non-crystalline Ga-Zn oxide of metal composition Ga:Zn = 5:1, O atom (bonded to 3 Ga; 2.91 Å from the defect) at an O vacancy holding two H (charge 0; as two H on metals; the missing O was bonded to 3 Ga; nearest metals Ga at 1.8 Å, Ga at 2.1 Å, Ga at 2.2 Å, Ga at 3.1 Å and Zn at 3.4 Å) | r²SCAN (remark: not checked against measurements; a learned potential made the glass; with the core hole its sign may differ) | initial-state O 1s binding-energy shift (relative to its element's mean in the defect-free film): -0.06 eV | initial-state O 1s binding-energy shift (relative to the same atom without the defect): 0.04 eV
non-crystalline In-Zn oxide of metal composition In:Zn = 1:5, O atom (bonded to 4 Zn; 3.16 Å from the defect) at an O vacancy (charge +2; the missing O was bonded to 1 In and 3 Zn; nearest metals Zn at 1.7 Å, Zn at 1.9 Å, Zn at 2.5 Å, In at 2.7 Å and Zn at 3.3 Å) | r²SCAN (remark: not checked against measurements; a learned potential made the glass; includes a lasting rearrangement of the glass; without the cell's charged background, about 0.2 eV higher per unit of positive charge; with the core hole its sign may differ) | initial-state O 1s binding-energy shift (relative to its element's mean in the defect-free film): 0.19 eV | initial-state O 1s binding-energy shift (relative to the same atom without the defect): 0.15 eV